DFT results

- AlZn2AgTe4 (I-42m): r2SCAN+rVV10 total magnetic moment per atom 0.00 μB/atom
- Al15Ga16Si2As31 (R3m): HSEsol total magnetic moment per atom 0.00 μB/atom
- Sn3CuHf5 (P63/mcm): DFT-r2SCAN total magnetic moment per atom 0.00 μB/atom
- Ni4ScThLa2 (Pmm2): DFT-r2SCAN total magnetic moment per atom 0.00 μB/atom
- InZnLa3S7 (P63): r2SCAN+rVV10 total magnetic moment per atom 0.00 μB/atom
- MgSi10B2O24 (Cm): DFT-r2SCAN total magnetic moment per atom 0.00 μB/atom
- CaMgSn (Pnma): DFT-r2SCAN total magnetic moment per atom 0.00 μB/atom
- Pt9Mg7 (P4/mmm): DFT-r2SCAN total magnetic moment per atom 0.00 μB/atom
- Sr6O5Cl2 (R-3m): r2SCAN+rVV10 total magnetic moment per atom 0.00 μB/atom
- Zr7N8 (Fmm2): DFT-r2SCAN total magnetic moment per atom 0.00 μB/atom
- Sn3Ni4Zr4Sb (P-43m): DFT-r2SCAN total magnetic moment per atom 0.00 μB/atom
- TlHf2S4 (P21/m): DFT-r2SCAN total magnetic moment per atom 0.00 μB/atom